Formula & Case & Method & Remark & Result \\
\hline
amorphous Ga$_{2}$O$_{3}$ (a-Ga$_{2}$O$_{3}$) & Ga atom (neighbours O at 1.91, 1.92, 1.94, 2.04 and 2.10 Å; nearest metal Ga at 2.98 Å; 4.47 Å from the defect) at an O vacancy (charge +1; the missing O was bonded to 3 Ga; nearest metals Ga at 1.7 Å, Ga at 2.0 Å, Ga at 2.8 Å, Ga at 3.1 Å and Ga at 3.4 Å) & r²SCAN & not checked against measurements; a learned potential made the glass; it may ionize in a larger cell; this method's Ga and In couplings were 30 to 70% too small in two measured radicals; the isotropic part lacks core polarization; this form is never the stable one in HSE06 & ⁶⁹Ga Fermi-contact hyperfine constant 490 MHz; ⁶⁹Ga hyperfine tensor eigenvalue closest to zero 481 MHz; ⁶⁹Ga hyperfine tensor eigenvalue of second-largest magnitude 481 MHz; largest-magnitude principal value of the ⁶⁹Ga hyperfine tensor 508 MHz \\
amorphous phase of In-Ga-Zn-O with 1:3:6 cation stoichiometry & Ga atom (neighbours O at 1.80, 1.83, 1.88 and 1.90 Å; nearest metal Zn at 3.11 Å; 4.53 Å from the defect) at an O vacancy (charge +1; the missing O was bonded to 1 Ga and 3 Zn; nearest metals Zn at 1.7 Å, Zn at 2.0 Å, Zn at 2.6 Å, Ga at 2.7 Å and Ga at 3.4 Å) & r²SCAN & not checked against measurements; a learned potential made the glass; this method's Ga and In couplings were 30 to 70% too small in two measured radicals; the isotropic part lacks core polarization; this form is never the stable one in HSE06 & ⁶⁹Ga Fermi-contact hyperfine constant 35.7 MHz; ⁶⁹Ga hyperfine tensor eigenvalue closest to zero 33.5 MHz; ⁶⁹Ga hyperfine tensor eigenvalue of second-largest magnitude 33.7 MHz; largest-magnitude principal value of the ⁶⁹Ga hyperfine tensor 40.0 MHz \\
amorphous phase of InGaZnO$_{4}$ (3 K/ps quench) & Ga atom (neighbours O at 1.82, 1.83, 1.84 and 1.86 Å; nearest metal Ga at 3.04 Å; 2.51 Å from the defect) at interstitial H (charge 0; as H on metal; nearest metals Zn at 1.7 Å, In at 2.4 Å, Ga at 2.5 Å, Ga at 2.6 Å and In at 3.0 Å) & r²SCAN & a learned potential made the glass; this method's Ga and In couplings were 30 to 70% too small in two measured radicals; the isotropic part lacks core polarization; this form is never the stable one in HSE06 & ⁶⁹Ga Fermi-contact hyperfine constant -22.8 MHz; ⁶⁹Ga hyperfine tensor eigenvalue closest to zero -22.5 MHz; ⁶⁹Ga hyperfine tensor eigenvalue of second-largest magnitude -22.8 MHz; largest-magnitude principal value of the ⁶⁹Ga hyperfine tensor -22.9 MHz \\
amorphous phase of In-Ga-Zn-O with 2:3:1 cation stoichiometry & Ga atom (neighbours O at 1.86, 1.87 and 1.93 Å; nearest metal Ga at 3.04 Å; 1.7 Å from the defect) with the most spin in its sphere at an O vacancy (charge +1; the missing O was bonded to 1 In and 2 Ga; nearest metals Ga at 1.7 Å, In at 2.1 Å, Ga at 2.6 Å, Ga at 2.6 Å and Ga at 3.4 Å) & HSE06 on r2SCAN geometries & not checked against measurements; a learned potential made the glass; this method's Ga and In couplings were 30 to 70% too small in two measured radicals; the isotropic part lacks core polarization; this form is never the stable one in HSE06 & ⁶⁹Ga Fermi-contact hyperfine constant 2575 MHz; ⁶⁹Ga hyperfine tensor eigenvalue closest to zero 2501 MHz; ⁶⁹Ga hyperfine tensor eigenvalue of second-largest magnitude 2504 MHz; largest-magnitude principal value of the ⁶⁹Ga hyperfine tensor 2719 MHz \\
In-Ga-O in the amorphous phase (In:Ga at. ratio 1:5) & Ga atom (neighbours O at 1.78, 1.81 and 1.87 Å; nearest metal Ga at 2.80 Å; 1.93 Å from the defect) at an O vacancy (charge +1; the missing O was bonded to 3 Ga; nearest metals Ga at 1.7 Å, Ga at 1.9 Å, Ga at 2.3 Å, In at 3.5 Å and Ga at 3.7 Å) & HSE06 on r2SCAN geometries & not checked against measurements; a learned potential made the glass; this method's Ga and In couplings were 30 to 70% too small in two measured radicals; the isotropic part lacks core polarization; this form is never the stable one in HSE06 & ⁶⁹Ga Fermi-contact hyperfine constant 586 MHz; ⁶⁹Ga hyperfine tensor eigenvalue closest to zero 533 MHz; ⁶⁹Ga hyperfine tensor eigenvalue of second-largest magnitude 539 MHz; largest-magnitude principal value of the ⁶⁹Ga hyperfine tensor 684 MHz \\
amorphous Ga-Zn oxide (Ga:Zn = 5:1) & Ga atom (neighbours O at 1.82, 1.85 and 1.86 Å; H at 1.67 Å; nearest metal Ga at 3.07 Å; 1.67 Å from the defect) at an O vacancy holding one H (charge 0; as H on metal; the missing O was bonded to 3 Ga; nearest metals Ga at 1.8 Å, Ga at 1.9 Å, Ga at 2.8 Å, Ga at 2.9 Å and Zn at 3.4 Å) & LAK on r2SCAN geometries & not checked against measurements; a learned potential made the glass; the structure isn't a minimum in HSE06; the isotropic part lacks core polarization; this form is never the stable one in HSE06 & ⁶⁹Ga Fermi-contact hyperfine constant 352 MHz; ⁶⁹Ga hyperfine tensor eigenvalue closest to zero 328 MHz; ⁶⁹Ga hyperfine tensor eigenvalue of second-largest magnitude 329 MHz; largest-magnitude principal value of the ⁶⁹Ga hyperfine tensor 398 MHz \\
Ga-Zn-O in the amorphous phase (Ga:Zn at. ratio 1:1) & Ga atom (neighbours O at 1.81, 1.84 and 1.85 Å; nearest metal Ga at 3.03 Å; 1.92 Å from the defect) at an O vacancy (charge +1; the missing O was bonded to 2 Ga and 1 Zn; nearest metals Ga at 1.9 Å, Ga at 1.9 Å, Ga at 3.5 Å, Ga at 3.6 Å and Zn at 3.6 Å) & LAK on r2SCAN geometries & not checked against measurements; a learned potential made the glass; the structure isn't a minimum in HSE06; the isotropic part lacks core polarization; this form is never the stable one in HSE06 & ⁶⁹Ga Fermi-contact hyperfine constant 553 MHz; ⁶⁹Ga hyperfine tensor eigenvalue closest to zero 511 MHz; ⁶⁹Ga hyperfine tensor eigenvalue of second-largest magnitude 515 MHz; largest-magnitude principal value of the ⁶⁹Ga hyperfine tensor 633 MHz \\
amorphous phase of In-Ga-Zn-O with 1:4:1 cation stoichiometry & Ga atom (neighbours O at 1.86, 1.92, 1.95, 1.99 and 2.02 Å; nearest metal Ga at 2.83 Å; 2.03 Å from the defect) at an O vacancy (charge +1; the missing O was bonded to 3 Ga; nearest metals Ga at 1.7 Å, Ga at 2.0 Å, Ga at 2.1 Å, Ga at 2.8 Å and Ga at 3.4 Å) & HSE06 on r2SCAN geometries & not checked against measurements; a learned potential made the glass; this method's Ga and In couplings were 30 to 70% too small in two measured radicals; the isotropic part lacks core polarization; this form is never the stable one in HSE06 & ⁶⁹Ga Fermi-contact hyperfine constant 82.0 MHz; ⁶⁹Ga hyperfine tensor eigenvalue closest to zero 73.0 MHz; ⁶⁹Ga hyperfine tensor eigenvalue of second-largest magnitude 74.0 MHz; largest-magnitude principal value of the ⁶⁹Ga hyperfine tensor 100 MHz \\
Ga-Zn-O in the amorphous phase (Ga:Zn at. ratio 1:2) & Ga atom (neighbours O at 1.86, 1.88 and 1.94 Å; nearest metal Zn at 3.17 Å; 1.72 Å from the defect) with the most spin in its sphere at an O vacancy (charge +1; the missing O was bonded to 2 Ga and 2 Zn; nearest metals Ga at 1.7 Å, Zn at 2.4 Å, Zn at 2.7 Å, Ga at 2.9 Å and Zn at 3.3 Å) & HSE06 on r2SCAN geometries & not checked against measurements; a learned potential made the glass; it may ionize in a larger cell; this method's Ga and In couplings were 30 to 70% too small in two measured radicals; the isotropic part lacks core polarization; this form is never the stable one in HSE06 & ⁶⁹Ga Fermi-contact hyperfine constant 3778 MHz; ⁶⁹Ga hyperfine tensor eigenvalue closest to zero 3701 MHz; ⁶⁹Ga hyperfine tensor eigenvalue of second-largest magnitude 3702 MHz; largest-magnitude principal value of the ⁶⁹Ga hyperfine tensor 3931 MHz \\
amorphous phase of In-Ga-Zn-O with 1:2:1 cation stoichiometry & metal with the most spin at an O vacancy (charge +1) & HSE06 on r2SCAN geometries & not checked against measurements; a learned potential made the glass; this method's Ga and In couplings were 30 to 70% too small in two measured radicals; the isotropic part lacks core polarization; such forms are almost never the stable ones; some sites aren't minima in HSE06 & isotropic ⁶⁹Ga hyperfine coupling (mean over 24 sites where that is Ga) 2103 MHz; isotropic ⁶⁹Ga hyperfine coupling (lowest of 24 sites where that is Ga) 757 MHz; isotropic ⁶⁹Ga hyperfine coupling (highest of 24 sites where that is Ga) 4026 MHz; scatter (1σ) of the isotropic ⁶⁹Ga hyperfine coupling (over 24 sites where that is Ga) 1011 MHz \\
amorphous In-Ga-Zn oxide (In:Ga:Zn = 1:3:2) & Ga atom (neighbours O at 1.83, 1.84, 1.90 and 1.91 Å; nearest metal Zn at 2.97 Å; 2.79 Å from the defect) at interstitial H (charge 0; as H on metal; nearest metals Zn at 1.8 Å, Ga at 1.9 Å, Ga at 2.8 Å, Ga at 2.8 Å and Zn at 3.1 Å) & LAK on r2SCAN geometries & a learned potential made the glass; the isotropic part lacks core polarization; this form is never the stable one in HSE06 & ⁶⁹Ga Fermi-contact hyperfine constant -53.2 MHz; ⁶⁹Ga hyperfine tensor eigenvalue closest to zero -51.0 MHz; ⁶⁹Ga hyperfine tensor eigenvalue of second-largest magnitude -53.1 MHz; largest-magnitude principal value of the ⁶⁹Ga hyperfine tensor -55.4 MHz \\
amorphous In-Ga-Zn oxide (In:Ga:Zn = 2:1:1) & Ga atom (neighbours O at 1.84, 1.86 and 1.92 Å; nearest metal In at 3.00 Å; 1.65 Å from the defect) with the most spin in its sphere at an O vacancy (charge +1; the missing O was bonded to 1 In, 1 Ga and 1 Zn; nearest metals Ga at 1.6 Å, In at 2.3 Å, Zn at 2.6 Å, Ga at 3.4 Å and Zn at 3.5 Å) & HSE06 on r2SCAN geometries & not checked against measurements; a learned potential made the glass; this method's Ga and In couplings were 30 to 70% too small in two measured radicals; the isotropic part lacks core polarization; this form is never the stable one in HSE06 & ⁶⁹Ga Fermi-contact hyperfine constant 1871 MHz; ⁶⁹Ga hyperfine tensor eigenvalue closest to zero 1796 MHz; ⁶⁹Ga hyperfine tensor eigenvalue of second-largest magnitude 1798 MHz; largest-magnitude principal value of the ⁶⁹Ga hyperfine tensor 2020 MHz \\
amorphous phase of In-Ga-Zn-O with 4:1:1 cation stoichiometry & Ga atom (neighbours O at 1.79, 1.82 and 1.87 Å; nearest metal Zn at 2.74 Å; 1.77 Å from the defect) with the most spin in its sphere at an O vacancy (charge +1; the missing O was bonded to 1 In, 1 Ga and 2 Zn; nearest metals Ga at 1.8 Å, In at 2.3 Å, Zn at 2.3 Å, Zn at 2.5 Å and Zn at 3.4 Å) & LAK on r2SCAN geometries & not checked against measurements; a learned potential made the glass; it may ionize in a larger cell; the isotropic part lacks core polarization; this form is never the stable one in HSE06 & ⁶⁹Ga Fermi-contact hyperfine constant 1588 MHz; ⁶⁹Ga hyperfine tensor eigenvalue closest to zero 1520 MHz; ⁶⁹Ga hyperfine tensor eigenvalue of second-largest magnitude 1522 MHz; largest-magnitude principal value of the ⁶⁹Ga hyperfine tensor 1722 MHz \\
Ga-Zn-O in the amorphous phase (Ga:Zn at. ratio 2:1) & Ga atom (neighbours O at 1.81, 1.84, 1.86 and 1.86 Å; nearest metal Zn at 3.12 Å; 4.67 Å from the defect) at an O vacancy (charge +1; the missing O was bonded to 2 Ga and 1 Zn; nearest metals Zn at 1.6 Å, Ga at 1.7 Å, Ga at 3.1 Å, Ga at 3.3 Å and Ga at 3.3 Å) & HSE06 on r2SCAN geometries & not checked against measurements; a learned potential made the glass; this method's Ga and In couplings were 30 to 70% too small in two measured radicals; the isotropic part lacks core polarization; this form is never the stable one in HSE06 & ⁶⁹Ga Fermi-contact hyperfine constant 39.5 MHz; ⁶⁹Ga hyperfine tensor eigenvalue closest to zero 37.9 MHz; ⁶⁹Ga hyperfine tensor eigenvalue of second-largest magnitude 38.2 MHz; largest-magnitude principal value of the ⁶⁹Ga hyperfine tensor 42.4 MHz \\
amorphous phase of In-Ga-Zn-O with 1:1:2 cation stoichiometry & Ga atom (neighbours O at 1.83, 1.85 and 1.88 Å; nearest metal Ga at 2.97 Å; 1.94 Å from the defect) with the most spin in its sphere at an O vacancy (charge +1; the missing O was bonded to 1 Ga and 2 Zn; nearest metals Ga at 1.9 Å, Zn at 2.1 Å, Zn at 2.5 Å, Zn at 3.2 Å and Ga at 3.3 Å) & LAK on r2SCAN geometries & not checked against measurements; a learned potential made the glass; the isotropic part lacks core polarization; this form is never the stable one in HSE06 & ⁶⁹Ga Fermi-contact hyperfine constant 1941 MHz; ⁶⁹Ga hyperfine tensor eigenvalue closest to zero 1869 MHz; ⁶⁹Ga hyperfine tensor eigenvalue of second-largest magnitude 1871 MHz; largest-magnitude principal value of the ⁶⁹Ga hyperfine tensor 2083 MHz \\
In-Ga-O in the amorphous phase (In:Ga at. ratio 2:1) & metal with the most spin at an O vacancy (charge +1) & r²SCAN & not checked against measurements; a learned potential made the glass; this method's Ga and In couplings were 30 to 70% too small in two measured radicals; the isotropic part lacks core polarization; such forms are almost never the stable ones; most sites may ionize in a larger cell & isotropic ⁶⁹Ga hyperfine coupling (mean over 6 sites where that is Ga) 1733 MHz; isotropic ⁶⁹Ga hyperfine coupling (lowest of 6 sites where that is Ga) 1161 MHz; isotropic ⁶⁹Ga hyperfine coupling (highest of 6 sites where that is Ga) 2562 MHz; scatter (1σ) of the isotropic ⁶⁹Ga hyperfine coupling (over 6 sites where that is Ga) 546 MHz \\